Relaxed structures from a DFT study of the aqueous equilibrium C3H4NS⁺ ⇌ C3H3NS + H⁺; ligand, in any protonation state: thiazole

They can include metastable forms and fragments. Learned potentials proposed many of the starting structures.

A dissolved species (3 C, 4 H, 1 N and 1 S atoms, charge +1, singlet), relaxed in B3LYP-D4 in a continuum of water:
9
pbc="F F F"
C 0.807 1.064 -0.254
C 0.16 0.521 0.815
N -0.542 -0.609 0.463
C -0.46 -0.952 -0.814
S 0.509 0.129 -1.672
H 1.435 1.953 -0.283
H 0.145 0.87 1.846
H -0.962 -1.823 -1.238
H -1.092 -1.152 1.138

A dissolved species with 12 outer waters (3 C, 28 H, 1 N, 12 O and 1 S atoms, charge +1, singlet), relaxed in B3LYP-D4 in a continuum of water:
45
pbc="F F F"
C 2.92 3.458 1.478
C 2.001 2.738 2.183
N 0.853 2.512 1.462
C 0.857 3.024 0.244
S 2.305 3.831 -0.088
H 3.909 3.785 1.794
H 2.088 2.348 3.196
H 0.026 2.926 -0.453
H 0.034 1.927 1.825
O -1.358 -0.841 -1.098
H -2.112 -0.322 -0.744
H -1.72 -1.511 -1.728
O 2.538 -0.17 0.348
H 3.134 -0.83 -0.089
H 3.103 0.375 0.917
O -4.819 0.087 2.477
H -5.582 0.681 2.542
H -4.354 0.353 1.648
O -2.129 -2.787 -2.859
H -2.49 -2.43 -3.684
H -1.235 -3.141 -3.099
O -2.769 0.515 4.275
H -2.936 1.311 4.801
H -3.576 0.398 3.716
O -1.132 0.881 2.126
H -0.692 0.014 1.915
H -1.619 0.773 2.982
O 0.391 -3.73 -3.326
H 0.522 -4.184 -4.172
H 1.037 -2.981 -3.33
O 2.157 -1.623 -3.187
H 1.693 -0.833 -2.79
H 2.518 -1.321 -4.034
O -3.17 0.759 0.325
H -3.355 1.62 -0.079
H -2.419 0.916 0.955
O 3.9 -2.049 -1.088
H 3.369 -1.938 -1.914
H 4.808 -1.817 -1.336
O 0.952 0.414 -1.897
H 0.085 0.025 -1.631
H 1.497 0.374 -1.081
O 0.133 -1.316 1.19
H -0.375 -1.279 0.346
H 1.013 -0.942 0.961

A dissolved species with 12 outer waters (3 C, 28 H, 1 N, 12 O and 1 S atoms, charge +1, singlet), relaxed in B3LYP-D4 in a continuum of water:
45
pbc="F F F"
C 2.364 0.82 3.3
C 1.153 0.215 3.14
N 0.279 0.985 2.41
C 0.77 2.143 2.007
S 2.367 2.356 2.517
H 3.241 0.448 3.827
H 0.835 -0.759 3.508
H 0.204 2.863 1.416
H -0.715 0.668 2.163
O -4.316 1.176 -1.002
H -3.425 0.756 -1.086
H -4.285 1.956 -1.575
O 2.63 -1.576 -2.559
H 2.481 -1.353 -1.609
H 3.591 -1.646 -2.655
O 0.317 -2.863 0.851
H 0.758 -3.708 1.029
H -0.31 -2.716 1.609
O 1.414 0.637 -3.727
H 1.915 -0.15 -3.41
H 2.094 1.276 -4.037
O -2.126 0.078 1.71
H -2.933 0.632 1.853
H -2.046 -0.006 0.72
O -4.428 1.569 1.716
H -4.453 1.533 0.726
H -4.308 2.505 1.933
O -1.51 -2.351 2.778
H -1.818 -1.464 2.465
H -1.134 -2.192 3.657
O 1.965 -0.858 0.026
H 2.658 -0.701 0.685
H 1.392 -1.57 0.406
O -1.086 -2.618 -1.511
H -1.801 -3.271 -1.538
H -0.599 -2.801 -0.672
O 0.535 1.222 -1.176
H 1.062 0.563 -0.673
H 0.831 1.1 -2.111
O -1.859 -0.037 -0.967
H -1.653 -0.97 -1.222
H -1.01 0.464 -1.095
O 3.257 2.549 -4.629
H 3.819 2.89 -3.915
H 3.884 2.204 -5.284

A dissolved species with 12 outer waters (3 C, 28 H, 1 N, 12 O and 1 S atoms, charge +1, singlet), relaxed in B3LYP-D4 in a continuum of water:
45
pbc="F F F"
C 0.918 1.914 4.766
C 0.001 0.906 4.775
N -0.201 0.374 3.522
C 0.522 0.933 2.564
S 1.509 2.169 3.167
H 1.274 2.515 5.6
H -0.552 0.509 5.625
H 0.475 0.624 1.513
H -0.88 -0.422 3.324
O -0.539 1.227 -2.806
H -0.16 2.104 -3.046
H -0.066 0.556 -3.359
O -1.939 -1.599 2.924
H -1.924 -1.632 1.927
H -1.639 -2.474 3.216
O -0.753 -3.71 -1.09
H -1.209 -2.996 -0.576
H -0.593 -4.421 -0.452
O -3.223 0.88 -3.074
H -2.25 1.059 -2.994
H -3.637 1.752 -3.158
O 1.406 -2.143 -1.783
H 0.716 -2.81 -1.546
H 2.281 -2.565 -1.623
O 0.298 0.024 -0.458
H -0.003 0.559 -1.23
H 0.815 -0.709 -0.867
O 3.923 -3.223 -1.358
H 4.112 -3.372 -0.418
H 4.043 -4.095 -1.768
O 0.722 -0.845 -4.091
H 1.045 -1.353 -3.305
H 1.517 -0.63 -4.601
O -4.087 -0.593 -0.945
H -3.803 -0.017 -1.701
H -4.567 -0.003 -0.345
O 0.509 3.707 -3.473
H 1.217 3.983 -2.87
H -0.153 4.415 -3.409
O -1.821 -1.565 0.238
H -1.098 -0.927 0.004
H -2.644 -1.205 -0.183
O 3.156 4.288 4.672
H 4.024 3.86 4.719
H 3.26 4.953 3.974

A dissolved species (3 C, 3 H, 1 N and 1 S atoms, singlet), relaxed in B3LYP-D4 in a continuum of water:
8
pbc="F F F"
C 0.457 0.924 0.505
C 0.821 -0.395 0.411
N -0.037 -1.194 -0.31
C -1.048 -0.503 -0.768
S -1.017 1.172 -0.346
H 0.969 1.739 1.016
H 1.717 -0.828 0.859
H -1.862 -0.916 -1.368

A dissolved species with 12 outer waters (3 C, 27 H, 1 N, 12 O and 1 S atoms, singlet), relaxed in B3LYP-D4 in a continuum of water:
44
pbc="F F F"
C 4.18 1.505 1.316
C 3.563 0.463 0.677
N 2.188 0.515 0.681
C 1.748 1.578 1.312
S 2.99 2.581 1.94
H 5.245 1.69 1.448
H 4.071 -0.369 0.187
H 0.691 1.824 1.432
O 0.773 0.553 -1.859
H -0.186 0.4 -1.672
H 1.237 0.351 -1.019
O -0.42 -2.889 3.31
H -0.026 -2.441 2.522
H 0.06 -2.531 4.072
O -0.093 -3.261 -1.163
H 0.71 -3.582 -1.6
H -0.597 -2.788 -1.875
O 0.686 3.312 -1.787
H 1.223 3.594 -1.031
H 0.805 2.331 -1.83
O -1.949 -0.288 1.213
H -1.074 -0.75 1.16
H -2.473 -0.838 1.841
O -2.019 3.073 -1.09
H -2.019 2.937 -0.114
H -1.077 3.249 -1.318
O 0.394 -1.664 0.993
H 1.079 -0.982 0.802
H 0.284 -2.212 0.176
O -2.083 2.409 1.61
H -1.972 1.427 1.542
H -1.344 2.715 2.157
O -3.035 -2.039 3.079
H -2.121 -2.369 3.265
H -3.32 -1.609 3.899
O -1.436 -1.875 -3.123
H -1.708 -1.074 -2.625
H -0.624 -1.593 -3.603
O -1.971 0.324 -1.475
H -2.087 1.305 -1.452
H -2.095 0.04 -0.54
O 1.025 -0.954 -4.128
H 1.079 -0.424 -3.295
H 1.696 -1.646 -4.033

A dissolved species with 12 outer waters (3 C, 27 H, 1 N, 12 O and 1 S atoms, singlet), relaxed in B3LYP-D4 in a continuum of water:
44
pbc="F F F"
C 3.938 -4.494 -1.314
C 3.648 -3.726 -0.217
N 3.473 -2.387 -0.478
C 3.624 -2.12 -1.751
S 3.994 -3.495 -2.715
H 4.119 -5.566 -1.368
H 3.55 -4.095 0.805
H 3.52 -1.125 -2.188
O -2.42 -1.297 -2.532
H -2.72 -0.672 -3.209
H -1.446 -1.403 -2.69
O -0.268 -2.034 1.314
H -0.901 -1.396 0.912
H 0.577 -1.534 1.366
O -4.748 3.337 2.478
H -4.07 4.053 2.562
H -4.761 2.902 3.344
O -3.024 2.152 0.604
H -3.719 2.418 1.245
H -2.218 2.618 0.924
O 0.621 0.574 -0.854
H 1.213 0.226 -0.145
H -0.289 0.354 -0.534
O 0.308 -1.594 -2.664
H 0.359 -2.368 -2.054
H 0.538 -0.826 -2.096
O 2.142 -0.626 1.107
H 2.736 -1.253 0.595
H 2.699 -0.188 1.767
O -1.891 -0.231 -0.032
H -2.23 -0.55 -0.901
H -2.414 0.57 0.217
O -0.759 3.509 1.52
H -0.157 3.493 0.729
H -0.297 3.012 2.211
O 0.212 -3.674 -0.837
H 0.058 -3.133 -0.02
H 1.038 -4.152 -0.671
O 0.733 3.289 -0.721
H 1.663 3.555 -0.65
H 0.749 2.299 -0.807
O -2.746 5.231 2.406
H -1.973 4.696 2.111
H -2.464 5.651 3.233

A dissolved species with 12 outer waters (3 C, 27 H, 1 N, 12 O and 1 S atoms, singlet), relaxed in B3LYP-D4 in a continuum of water:
44
pbc="F F F"
C 3.177 -1.302 -5.813
C 3.157 -2.113 -4.709
N 2.38 -1.658 -3.669
C 1.809 -0.515 -3.959
S 2.187 0.077 -5.53
H 3.71 -1.442 -6.753
H 3.695 -3.057 -4.609
H 1.148 0.031 -3.283
O -0.937 -1.94 -0.969
H -1.022 -2.048 0.011
H -0.668 -0.995 -1.083
O 1.81 -2.626 -1.131
H 2.05 -2.358 -2.059
H 0.832 -2.534 -1.102
O -3.655 -1.553 -1.268
H -2.681 -1.731 -1.278
H -3.8 -0.906 -1.975
O -1.546 1.454 1.06
H -1.752 2.324 1.484
H -2.338 0.879 1.164
O -0.097 0.699 -1.171
H -0.624 1.076 -0.43
H 0.783 0.519 -0.777
O -3.527 -0.475 1.239
H -4.387 -0.405 1.679
H -3.707 -0.822 0.328
O -1.987 3.842 2.315
H -1.75 4.597 1.756
H -1.341 3.861 3.066
O 0.479 0.057 2.257
H 1.157 -0.056 1.55
H -0.223 0.621 1.846
O 2.21 -0.256 0.122
H 2.172 -1.157 -0.302
H 3.137 0.022 0.096
O -0.263 3.781 4.435
H 0.341 2.995 4.398
H 0.326 4.55 4.481
O -1.281 -2.086 1.782
H -2.122 -1.58 1.748
H -0.611 -1.415 2.045
O 1.371 1.593 4.312
H 1.067 0.994 3.58
H 1.321 1.056 5.117
